Simulation summary

Task: estimate the HSE06 hybrid DFT result for La$_{24}$V$_7$BO$_{48}$ in Pm (remark: the magnetic order is undecided).
Answer: net magnetic moment μ 0.2 μ_B/atom

Task: estimate the HSE06+D3 result for antifluorite Rb2O in Fm-3m.
Answer: net magnetic moment μ 0.0 μ_B/atom

Q: What does r2SCAN+rVV10 give for Ba2InBi2F in P42/mcm?
A: The net magnetic moment μ is 0.0 μ_B/atom.

Q: What does r2SCAN meta-GGA give for Mg$_5$Ti$_3$O$_8$ in P$\bar{6}$m2?
A: The net magnetic moment μ is 0.0 μ_B/atom.

Q: What does r2SCAN meta-GGA give for RePt$_4$ in I4/m?
A: The net magnetic moment μ is 0.0 μ_B/atom.

Q: What does r2SCAN+rVV10 give for CaMg4Se4S in I4/m?
A: The net magnetic moment μ is 0.0 μ_B/atom.

Q: What does HSE06+D3 give for C$_{12}$As$_4$N$_{12}$BrF$_{31}$ in P1?
A: The net magnetic moment μ is 0.0 μ_B/atom.

Task: estimate the r2SCAN+rVV10 result for Cs$_{10}$Ge$_4$Te$_3$ in P$\bar{4}$2m.
Answer: net magnetic moment μ 0.0 μ_B/atom